## In3Sr3Ba (space group R-3m, No. 166)
r2SCAN meta-GGA results
(ρλ)_max (worst transport axis): 26.7 ×10⁻¹⁶ Ω m²

## Sc4Pd2AuGa (space group R-3m)
r2SCAN meta-GGA results
(ρλ)_max (worst transport axis): 13.2 ×10⁻¹⁶ Ω m²

## Bi4TiHf3 (space group Pmmn, No. 59)
r2SCAN+rVV10 results
(ρλ)_max (worst transport axis): 30.0 ×10⁻¹⁶ Ω m²

## Mn4Pt15Zn (space group P4/mmm)
r2SCAN meta-GGA results
(ρλ)_max (worst transport axis): 11.1 ×10⁻¹⁶ Ω m²
current spin polarisation P: 12 %

## Co8MnLa3 (space group R3m, No. 160)
r2SCAN meta-GGA results
(ρλ)_max (worst transport axis): 62.6 ×10⁻¹⁶ Ω m²

## Sn4InLa3 (space group Fmm2, No. 42)
r2SCAN meta-GGA results
(ρλ)_max (worst transport axis): 104 ×10⁻¹⁶ Ω m²

## BiLa3S2 (space group P-3m1, No. 164)
r2SCAN+rVV10 results
(ρλ)_max (worst transport axis): 51.4 ×10⁻¹⁶ Ω m²

## PuMn2Na3Se6 (space group C2/m, No. 12)
r2SCAN meta-GGA results
(ρλ)_max (worst transport axis): 251 ×10⁻¹⁶ Ω m²
current spin polarisation P: 100 %

## NiMgCa (space group P-62m, No. 189)
r2SCAN meta-GGA results
(ρλ)_max (worst transport axis): 19.6 ×10⁻¹⁶ Ω m²

## Cu7Si2 (space group P-3m1, No. 164)
r2SCAN meta-GGA results
(ρλ)_max (worst transport axis): 10.7 ×10⁻¹⁶ Ω m²

## Zr3Co2RuGa3 (space group P-62m)
r2SCAN meta-GGA results
(ρλ)_max (worst transport axis): 27.8 ×10⁻¹⁶ Ω m²

## ZrY (space group Pmmn, No. 59)
r2SCAN meta-GGA results
(ρλ)_max (worst transport axis): 42.8 ×10⁻¹⁶ Ω m²
current spin polarisation P: -10 %